First-principles data

[r2SCAN+U] La2MgNiO5 [Pnma]: volume = 13.6 Å³ per atom
[r2SCAN meta-GGA] Y5B [No. 194]: volume = 29.3 Å³ per atom